DFT results

Formula	Symmetry	Functional	Result
NaAcPb2S4	I4/mmm	PBEsol	stiffness matrix element C13 18.05 GPa; stiffness matrix element C33 105.2 GPa; stiffness matrix element C44 15.48 GPa; Poisson's ratio from the Hill-averaged bulk and shear moduli 0.283; longitudinal wave speed cL in a polycrystal 3.790 km/s; vt (polycrystal) 2.085 km/s
PtCu2Al	I-4m2	PBEsol	stiffness matrix element C13 169.4 GPa; stiffness matrix element C33 234.2 GPa; stiffness matrix element C44 79.21 GPa; Poisson's ratio from the Hill-averaged bulk and shear moduli 0.359; longitudinal wave speed cL in a polycrystal 4.843 km/s; vt (polycrystal) 2.269 km/s
Fe-Pd compound FePd4	I4/m	PBEsol	stiffness matrix element C13 173.7 GPa; stiffness matrix element C33 247.7 GPa; stiffness matrix element C44 104.1 GPa; ω_max(Γ) of the simulation cell 217.5 cm^-1; largest single-site spin moment (m_max) 3.301 μ_B; Poisson's ratio from the Hill-averaged bulk and shear moduli 0.341
WRu2Zn	P4/mmm	PBEsol	stiffness matrix element C13 197.8 GPa; stiffness matrix element C33 341.6 GPa; stiffness matrix element C44 120.9 GPa; Poisson's ratio from the Hill-averaged bulk and shear moduli 0.337; longitudinal wave speed cL in a polycrystal 5.322 km/s; vt (polycrystal) 2.640 km/s
potassium copper oxide (K2CuO2)	I4/mmm	PBEsol	stiffness matrix element C13 20.89 GPa; stiffness matrix element C33 87.74 GPa; stiffness matrix element C44 12.30 GPa; largest single-site spin moment (m_max) 0.388 μ_B; Poisson's ratio from the Hill-averaged bulk and shear moduli 0.298; longitudinal wave speed cL in a polycrystal 4.201 km/s
Hf2MoPd	P4/mmm	PBEsol	stiffness matrix element C13 117.7 GPa; stiffness matrix element C33 254.8 GPa; stiffness matrix element C44 61.93 GPa; Poisson's ratio from the Hill-averaged bulk and shear moduli 0.333; longitudinal wave speed cL in a polycrystal 4.397 km/s; vt (polycrystal) 2.202 km/s
Pd-Ag-Sn compound PdAgSn2	P-3m1	PBEsol	stiffness matrix element C13 70.07 GPa; stiffness matrix element C33 147.1 GPa; stiffness matrix element C44 48.20 GPa; Poisson's ratio from the Hill-averaged bulk and shear moduli 0.381
LaFI2	P63/mmc	BLYP+D3(BJ)	stiffness matrix element C13 16.01 GPa; stiffness matrix element C33 46.73 GPa; stiffness matrix element C44 16.00 GPa; Poisson's ratio from the Hill-averaged bulk and shear moduli 0.272
ScCuOS	P4/nmm	r2SCAN	stiffness matrix element C13 66.14 GPa; stiffness matrix element C33 151.9 GPa; stiffness matrix element C44 7.72 GPa; Poisson's ratio from the Hill-averaged bulk and shear moduli 0.378; longitudinal wave speed cL in a polycrystal 5.560 km/s; vt (polycrystal) 2.461 km/s
rubidium thallium iodide (RbTlI2)	R3m	PBEsol	stiffness matrix element C13 11.85 GPa; stiffness matrix element C33 23.61 GPa; stiffness matrix element C44 10.13 GPa; Poisson's ratio from the Hill-averaged bulk and shear moduli 0.328; longitudinal wave speed cL in a polycrystal 2.053 km/s; vt (polycrystal) 1.038 km/s
W-Mn compound W4Mn	I4/m	PBEsol	stiffness matrix element C13 208.1 GPa; stiffness matrix element C33 453.1 GPa; stiffness matrix element C44 125.6 GPa; largest single-site spin moment (m_max) 1.370 μ_B; Poisson's ratio from the Hill-averaged bulk and shear moduli 0.312; longitudinal wave speed cL in a polycrystal 5.091 km/s
Mn-Al compound MnAl3	P42/mnm	PBEsol	stiffness matrix element C13 86.16 GPa; stiffness matrix element C33 134.1 GPa; stiffness matrix element C44 102.6 GPa; largest single-site spin moment (m_max) 0.957 μ_B; Poisson's ratio from the Hill-averaged bulk and shear moduli 0.236; longitudinal wave speed cL in a polycrystal 7.575 km/s
Fe-Co-Ga compound FeCo5Ga4	P4/mmm	PBEsol	stiffness matrix element C13 172.7 GPa; stiffness matrix element C33 249.8 GPa; stiffness matrix element C44 127.6 GPa; largest single-site spin moment (m_max) 2.805 μ_B; Poisson's ratio from the Hill-averaged bulk and shear moduli 0.320; longitudinal wave speed cL in a polycrystal 5.825 km/s
Mg2SeI2	P-3m1	rVV10	stiffness matrix element C13 10.88 GPa; stiffness matrix element C33 38.57 GPa; stiffness matrix element C44 7.96 GPa; Poisson's ratio from the Hill-averaged bulk and shear moduli 0.272
Li2TeF6	P-31m	PBEsol	stiffness matrix element C13 41.95 GPa; stiffness matrix element C33 96.28 GPa; stiffness matrix element C44 41.91 GPa; Poisson's ratio from the Hill-averaged bulk and shear moduli 0.263; longitudinal wave speed cL in a polycrystal 4.880 km/s; vt (polycrystal) 2.767 km/s
Ta4Cr3C7	R3	PBEsol	stiffness matrix element C13 188.7 GPa; stiffness matrix element C33 487.1 GPa; stiffness matrix element C44 213.3 GPa; largest single-site spin moment (m_max) 1.575 μ_B; Poisson's ratio from the Hill-averaged bulk and shear moduli 0.232
BaMgAsH	P4/nmm	BEEF-vdW	stiffness matrix element C13 22.30 GPa; stiffness matrix element C33 41.61 GPa; stiffness matrix element C44 25.90 GPa; Poisson's ratio from the Hill-averaged bulk and shear moduli 0.215; longitudinal wave speed cL in a polycrystal 4.029 km/s; vt (polycrystal) 2.428 km/s
Al3As2Sb	P63mc	PBEsol	stiffness matrix element C13 32.36 GPa; stiffness matrix element C33 134.1 GPa; stiffness matrix element C44 27.23 GPa; Poisson's ratio from the Hill-averaged bulk and shear moduli 0.275; Vickers hardness (empirical model) 5.126 GPa; longitudinal wave speed cL in a polycrystal 5.280 km/s
Zr2AuAg	P4mm	PBEsol	stiffness matrix element C13 106.9 GPa; stiffness matrix element C33 189.9 GPa; stiffness matrix element C44 80.75 GPa; Poisson's ratio from the Hill-averaged bulk and shear moduli 0.307; longitudinal wave speed cL in a polycrystal 4.503 km/s; vt (polycrystal) 2.374 km/s
Sc-Rh-Au compound ScRhAu2	I-4m2	PBEsol	stiffness matrix element C13 142.2 GPa; stiffness matrix element C33 237.4 GPa; stiffness matrix element C44 84.06 GPa; Poisson's ratio from the Hill-averaged bulk and shear moduli 0.332; longitudinal wave speed cL in a polycrystal 4.324 km/s; vt (polycrystal) 2.169 km/s
Co-Al compound Co2Al3	R-3m	PBEsol	stiffness matrix element C13 74.93 GPa; stiffness matrix element C33 306.9 GPa; stiffness matrix element C44 56.92 GPa; largest single-site spin moment (m_max) 0.567 μ_B; Poisson's ratio from the Hill-averaged bulk and shear moduli 0.291; longitudinal wave speed cL in a polycrystal 6.611 km/s
W-Co-Al compound WCo4Al	P-3m1	PBEsol	stiffness matrix element C13 163.7 GPa; stiffness matrix element C33 439.6 GPa; stiffness matrix element C44 67.37 GPa; largest single-site spin moment (m_max) 0.599 μ_B; Poisson's ratio from the Hill-averaged bulk and shear moduli 0.326; longitudinal wave speed cL in a polycrystal 6.048 km/s
Ir-Ni compound Ir2Ni3	R-3m	PBEsol	stiffness matrix element C13 152.1 GPa; stiffness matrix element C33 466.2 GPa; stiffness matrix element C44 128.7 GPa; largest single-site spin moment (m_max) 0.222 μ_B; Poisson's ratio from the Hill-averaged bulk and shear moduli 0.286; longitudinal wave speed cL in a polycrystal 5.507 km/s
Mn-Cu-Al compound Mn4CuAl5	P4/mmm	r2SCAN	stiffness matrix element C13 86.83 GPa; stiffness matrix element C33 124.4 GPa; stiffness matrix element C44 120.2 GPa; largest single-site spin moment (m_max) 2.945 μ_B; Poisson's ratio from the Hill-averaged bulk and shear moduli 0.210; longitudinal wave speed cL in a polycrystal 6.495 km/s